GGA-PBE run on CoAl in Pm-3m, using the RhAl cell parameters finished: average nearest-neighbor distance = 2.599 Å, ⟨d_NN⟩ (Co site, 8-fold coordination) = 2.599 Å
PBE+D3(BJ) run on NbW3S8 in P-6m2, +2% uniaxial strain along [0001], other dimensions held finished: average nearest-neighbor distance = 2.423 Å, d_min(W–first shell) = 2.416 Å, maximum distance from W to its first-shell neighbors = 2.416 Å
GGA-PBE run on LiTi2O4 spinel, biaxially strained by +4.5% in the (001) plane, cell otherwise fixed finished: average nearest-neighbor distance = 2.037 Å, d_min(O–first shell) = 2.024 Å, maximum distance from O to its first-shell neighbors = 2.120 Å
PBE+D3(BJ) run on TlGaSeTe in P-6m2, -2.25% [1-100] uniaxial strain, lateral dimensions fixed finished: average nearest-neighbor distance = 2.675 Å, d_min(Se–first shell) = 2.545 Å, maximum distance from Se to its first-shell neighbors = 2.565 Å
GGA-PBE run on BiSbO4 in Cmmm, +2.4% uniaxial strain along [010], other dimensions held finished: average nearest-neighbor distance = 2.078 Å, d_min(Sb–first shell) = 1.979 Å, maximum distance from Sb to its first-shell neighbors = 2.109 Å
GGA-PBEsol run on La2ZnVO6 in P4/mmm, on the lattice of Nd2ZnVO6 finished: average nearest-neighbor distance = 2.039 Å, ⟨d_NN⟩ (La site, 12-fold coordination) = 2.725 Å
GGA-PBEsol run on Sn2PbSi in P3m1, using the Sn2GeSi cell parameters finished: average nearest-neighbor distance = 2.554 Å, ⟨d_NN⟩ (Pb site, 4-fold coordination) = 2.669 Å
rev-vdW-DF2 run on Hf2TaSe6 in P-3m1, +6.75% shear strain between [11-20] and [1-100] finished: average nearest-neighbor distance = 2.629 Å, d_min(Ta–first shell) = 2.616 Å, maximum distance from Ta to its first-shell neighbors = 2.660 Å
GGA-PBEsol run on ZnAl2O4 in Fd-3m, using the CdAl2O4 cell parameters finished: average nearest-neighbor distance = 1.988 Å, ⟨d_NN⟩ (Zn site, 4-fold coordination) = 2.038 Å
PBE+D3(BJ) run on W2S3Te in P3m1, -3.6% [1-100] uniaxial strain, lateral dimensions fixed finished: average nearest-neighbor distance = 2.440 Å, d_min(W–first shell) = 2.382 Å, maximum distance from W to its first-shell neighbors = 2.711 Å
GGA-PBEsol run on In8Te4Se3S, two-dimensional crystal, +3% in-plane biaxial strain finished: average nearest-neighbor distance = 2.728 Å, separation of the outermost nuclei along the surface normal = 5.336 Å, d_min(In–first shell) = 2.603 Å, maximum distance from In to its first-shell neighbors = 2.829 Å
GGA-PBEsol run on WTi3O8 in P2/m, +2.25% shear strain between [010] and [001] finished: average nearest-neighbor distance = 1.939 Å, d_min(O–first shell) = 1.907 Å, maximum distance from O to its first-shell neighbors = 2.023 Å